monoclinic Ti2Sc2O7 (C2/m), gap: HSE06, wavelength: 589, thickness: 500 | r²SCAN with independent particles and HSE06's gap | spread in the absorption edge across light polarizations: 0.01 eV | absorption coefficient at 589 nm: 0.00 per μm | theoretical maximum solar cell efficiency for a film 500 nm thick: 0.0 % | IPA optical dielectric constant: 3.95 | Abbe coefficient: 31.8
Li2Ta4O11 (R-3c), gap: own, wavelength: 589, thickness: 500 | r²SCAN with independent particles and r²SCANh's gap | spread in the absorption edge across light polarizations: 0.00 eV | absorption coefficient at 589 nm: 0.00 per μm | theoretical maximum solar cell efficiency for a film 500 nm thick: 0.0 % | IPA optical dielectric constant: 4.39 | Abbe coefficient: 27.2
monoclinic InMgCuTe3 (Cm) | r²SCAN+rVV10 with independent particles and HSE06's gap | spread in the absorption edge across light polarizations: 0.21 eV | IPA optical dielectric constant: 7.86 | theoretical maximum solar cell efficiency for a film 500 nm thick: 28.9 % | absorption coefficient at 589 nm: 9.27 per μm
K2Sb4S7 (C2/c) | r²SCAN with independent particles and HSE06's gap | spread in the absorption edge across light polarizations: 0.19 eV | IPA optical dielectric constant: 7.42 | theoretical maximum solar cell efficiency for a film 500 nm thick: 14.1 % | absorption coefficient at 589 nm: 0.12 per μm